Computed values

MgCa2Pt2 in Immm; revTPSS; energy of formation -0.75 eV per atom
KMgAgTe2 in I-4m2; PET-OMat-S (machine-learned potential); bulk modulus 20 GPa
Mg2Zn3Se4Te in Imm2; vdW-DF-C09; volume 25.7 Å³ per atom
ScGaZnO4 in R3m; r2SCAN+D3(BJ); mean electronic relative permittivity 4.041; long-wavelength refractive index (mean over directions) 2.010; birefringence (extraordinary less ordinary index) -0.030
ZnSnTeO6 in P312; GGA-PBEsol; elastic Debye temperature 400.8 K
CuHgGaTe3 in Cm; PET-OMAD-S (machine-learned potential) (remark: without LO-TO splitting); top optical phonon 207 cm⁻¹
CsRbKSb in F-43m; r2SCAN+D3(BJ); calculated smallest direct gap 1.681 eV
anatase-type ZrO2, (110)-plane biaxial strain: +2.4%; r2SCAN meta-GGA; lowest optical phonon at the zone centre (negative if imaginary) 112.9 cm⁻¹; mean lattice thermal conductivity at 300 K 13.43 W/(m K); lattice thermal conductivity across the c axis at 300 K 15.95 W/(m K); mean lattice thermal conductivity at 300 K with a single isotope of each element 13.56 W/(m K) [observed: unstrained ZrO2 (phase not stated): thermal conductivity = 0.0209 W/(cm K), thermal conductivity = 1.97 W/(m K)]
Al5AsSb4 in R3m, under an applied pressure of 1.5 GPa; PET-MAD-S 1.6 (machine-learned potential); volume 27.4 Å³ per atom
NaIn2GaBr4 in P2/m, at the lattice parameters of NaIn2GaI4; GW (G₀W₀@r2SCAN); calculated smallest direct gap 3.529 eV
Co2WSi3 in P-4m2; optB86b-vdW; lowest optical phonon at the zone centre (negative if imaginary) 190.0 cm⁻¹
Be2SnPbPAs3 in P1; MACE-MPA-0 (machine-learned potential); shear modulus (Hill average) 31.41 GPa; Young's modulus (Hill average) 81.63 GPa; highest zone-centre vibration of the computed cell 549.1 cm⁻¹; energy of mixing from Be2Sn2PAs3 and Be2Pb2PAs3 in the C2 structure -5.744 meV/atom; Poisson's ratio (Hill average) 0.299; longitudinal speed of sound in a polycrystal 4.446 km/s